Within PBEsol on HSE06 geometries, a sulfur–zinc defect pair (S_N–Zn_Al) in wurtzite AlN (charge +1, spin 1/2, about Cs symmetry, nucleus: N with 4 Al at 1.89 to 1.90 Å, 2.91 Å from the atom with the most spin, mean of 2 alike) is found to have an isotropic ¹⁴N hyperfine coupling a of 1.59 MHz, an axial ¹⁴N hyperfine coupling b (A∥ = a + 2b) of 2.66 MHz, a quadrupole coupling eQVzz/h of ¹⁴N of 0.29 MHz and a net spin on the atom (in its Voronoi cell) of 0.051 electrons. A boron–indium defect pair (B_Ga–In_Ga) in wurtzite GaN (#186) (charge +1, spin 1/2, about C1 symmetry, nucleus: N with 3 Ga at 1.93 Å, with the most spin) was studied in PBEsol on HSE06 geometries, where its isotropic ¹⁴N hyperfine coupling a equals 19.6 MHz, its axial ¹⁴N hyperfine coupling b (A∥ = a + 2b) equals 27.4 MHz, its quadrupole coupling eQVzz/h of ¹⁴N equals 2.76 MHz and its net spin on the atom (in its Voronoi cell) equals 0.601 electrons. An oxygen–oxygen defect pair (O_N–O_N) in hexagonal BN (at the measured lattice, charge +1, spin 1/2, about Cs symmetry, nucleus: N with 3 B at 1.43 to 1.48 Å, 2.9 Å from the atom with the most spin) was studied in HSE, where its isotropic ¹⁴N hyperfine coupling a equals 1.23 MHz, its axial ¹⁴N hyperfine coupling b (A∥ = a + 2b) equals 0.23 MHz, its quadrupole coupling eQVzz/h of ¹⁴N equals -0.48 MHz, its field-gradient asymmetry η equals 0.26 and its net spin on the atom (in its Voronoi cell) equals 0.003 electrons. An aluminum–nitrogen defect pair (Al_Mg–N_O) in rock-salt MgO (charge +1, spin 1/2, about C2v symmetry, nucleus: N with 1 Al at 1.98 Å and 5 Mg at 2.15 to 2.24 Å, part of the defect and with the most spin) was studied in PBEsol on HSE06 geometries, where its isotropic ¹⁴N hyperfine coupling a equals 12.7 MHz, its axial ¹⁴N hyperfine coupling b (A∥ = a + 2b) equals 30.9 MHz, its quadrupole coupling eQVzz/h of ¹⁴N equals 5.59 MHz and its net spin on the atom (in its Voronoi cell) equals 0.675 electrons. Within r2SCAN on HSE06 geometries, Si on N's site next to Si on N's site in beta-Si3N4 (P63/m) (charge +1, spin 1/2, on the N site with 3 Si at a mean 1.73 Å and the N site with 3 Si at a mean 1.73 Å, about C3 symmetry, nucleus: N with 3 Si at 1.72 to 1.74 Å, 3.15 Å from the atom with the most spin, mean of 6 alike) (remark: this charge is never the stable one; in a test radical the isotropic part was over 25% off the all-electron value) is found to have an isotropic ¹⁴N hyperfine coupling a of 2.19 MHz and an axial ¹⁴N hyperfine coupling b (A∥ = a + 2b) of 1.02 MHz. Within r2SCAN on HSE06 geometries, an aluminum–boron defect pair (Al_Si–B_Si) in sinoite (Si2N2O) (charge +1, spin 3/2, about C1 symmetry, nucleus: N with 1 B at 1.66 Å and 2 Si at 1.81 to 1.82 Å, 2.58 Å from the atom with the most spin) (remark: in a test radical the isotropic part was over 25% off the all-electron value) is found to have an isotropic ¹⁴N hyperfine coupling a of 16.3 MHz and an axial ¹⁴N hyperfine coupling b (A∥ = a + 2b) of 11.0 MHz.